Calculated properties

Task: estimate the rev-vdW-DF2 on r2SCAN+rVV10 geometries result for one N2 molecule in WO3 glass (one amorphous cell, at the diffusion path's bottleneck, nearest atom 3.27 Å from its center in the gas-free matrix, minimum penetrant–matrix distance N–O 3.15 Å) (remark: not checked against measurements; a learned potential made the glass; its cells are open ones, with large voids; the gas only turns or shifts at the saddle; a lower path may be missing; the top is approximate, as no saddle converged).
Answer: gas permeation barrier, taken as the maximum insertion energy along the easiest path through the glass with respect to the free gas -0.14 eV and overall diffusion barrier along the optimal minimum-energy path (MEP) through the glass, referenced to the lowest-energy site 0.12 eV

Task: estimate the DD-r2SCAN result for a nitrogen antisite on the boron site in h-BN in P63/mmc (M_tot = 1 μ_B at q = +1, M_tot = 0 μ_B at q = 0) (remark: such values missed their lab check).
Answer: vertical luminescence energy for conduction-band electron capture, initial defect charge +1 3.18 eV, Franck-Condon photoionization energy for electron release from charge 0 5.24 eV, vertical photoluminescence energy for hole capture at charge 0 1.50 eV and vertical photoionisation energy for hole release from charge state +1 3.56 eV